GGA-PBE gives half-Heusler VNiAs [#216] an average volume per atom of 14.8 Å³/atom.
GGA-PBE predicts that PdIrSi [Amm2] (remark: doubtful: it includes the strain energy of another functional's geometry) has a formation energy of -0.48 eV per atom.
PET-MAD-S 1.6 (machine-learned potential) predicts that rock-salt SnSb [Fm-3m] has a formation energy of 0.03 eV per atom.
GGA-PBEsol predicts that HfTiO4 [I-4m2] (+1% uniaxial strain along [001]) has a calculated min. direct gap of 2.522 eV.
GGA-PBE gives cubic YIn$_{3}$N$_{4}$ [#221] (remark: doubtful) an electronic density of states near the Fermi level (within about 0.2 eV) of 0.028 states/eV per atom.
GGA-PBE predicts that orthorhombic Ba$_{2}$Mn$_{2}$Sb$_{3}$Bi [#71] (biaxial ε$_{∥}$ = -3%, (001) plane) has an average volume per atom of 30.2 Å³/atom.
MACE-MPA-0 (machine-learned potential) gives In3Ga2AlSb6 [P3m1] (P3m1 order with 25% unlike pairs) a G$_{Hill}$ of 20.71 GPa, a modulus of elasticity (Hill average) of 53.76 GPa, a c$_{11}$ of 77.32 GPa, a c$_{12}$ of 29.78 GPa, a c$_{13}$ of 25.01 GPa and a c$_{33}$ of 85.43 GPa.
GGA-PBEsol gives PdMg4 [Ccce] an electronic density of states near the Fermi level (within about 0.2 eV) of 0.371 states/eV per atom.